Computed values

crystal	space group	system	functional	result
Fe8PdRh3	I4/mmm	-	r²SCAN	shear modulus of elasticity 86 GPa; elastic modulus (E) 224 GPa
MgTiTeO6	P312	-	r²SCAN+U	magnetization M 0.00 μ_B/atom
Cr2O4Zr	I41/a	-	r²SCAN+U	formation energy -2.67 eV/atom
Ge2O6Tc(031) surface	P21/c	-	r²SCAN	surface energy σ 1.49 J m⁻²
Ni3PdSb3	P63mc	-	r²SCAN	calculated density 8.92 g/cm3; energy relative to competing phases 87 meV atom⁻¹; energy of cohesion 3.86 eV/atom; density of states at the Fermi level 0.53 per eV per atom
CrBF6	P-1	-	r²SCAN+U	atomic volume 12.2 A^3/atom
HfNb2S2Ta	P4mm	-	MS2	formation energy -0.83 eV/atom
AsCdSb(010) surface	I212121	-	r²SCAN+rVV10	surface energy σ 0.62 J m⁻²
BiInNa2	Fm-3m	start: HSE06	G0W0@HSE06 with spin-orbit coupling	G₀W₀ margin of the topological class 0.34 eV; E_inv (G0W0, negative for inverted bands) -0.34 eV
Co2Ge3Pd3	P63/mcm	-	r²SCAN	largest local moment 1.54 μB; saturation magnetization 0.15 T; absolute spin polarisation at the Fermi level 13 %; E(lowest non-FM order) − E(FM) 35 meV per magnetic atom
Zn2V2O7 (zinc pyrovanadate)	P-1	-	r²SCAN	shear modulus of elasticity 37 GPa; elastic modulus (E) 99 GPa
FeMn3Ta2	P4/mmm	-	r²SCAN	shear modulus of elasticity 84 GPa; elastic modulus (E) 217 GPa
AlIrMn	I4/mmm	-	r²SCAN	atomic volume 13.9 A^3/atom
Mg3O5Te	P21	-	r²SCAN+rVV10	magnetization M 0.00 μ_B/atom
CrO7ScTa	P1	-	r²SCAN+rVV10	atomic volume 12.7 A^3/atom
AlPO2S2	P42/m	-	r²SCAN+rVV10	formation energy -1.72 eV/atom